DFT results

According to PBEsol, V substituting for Ti in BaTiO3 (space group Amm2) (1 in 6) has a net spin magnetic moment per cell of 1 μ_B and a maximum spin magnetic moment on a single atom of 0.534 μ_B.

At the PBEsol level, Sb substituting for Te in Mg2SeTe (space group Pmn21) (1 in 8) shows a net spin magnetic moment per cell of 0.998 μ_B and a maximum spin magnetic moment on a single atom of 0.235 μ_B.